| Formula | Case | Functional | Remark | lg(r_net / s⁻¹) per site, competing pathways excluded, T = 150 °C | lg(r_net / s⁻¹) per site, competing pathways excluded, T = 250 °C | lg(r_net / s⁻¹) per site, competing pathways excluded, T = 350 °C | lg(r_net / s⁻¹) per site, competing pathways excluded, T = 450 °C |
|---|---|---|---|---|---|---|---|
| methylated amorphous SiO2 (a model of SiOCH), with 2.8 Si-CH3 and 1.4 OH per nm² | reaction O-H* + Si2H6 → O-SiH3* + SiH4, 1.45 nm² cell, gas at 10 Pa | transition-state theory on ωB97M-V//r²SCAN+rVV10 | r2SCAN+rVV10 missed its lab check on sticking probabilities; one patch of a glass that a learned potential made; the slab may have a lower form; with estimated vibrations | -16.7 | -13.4 | -11.1 | -9.5 |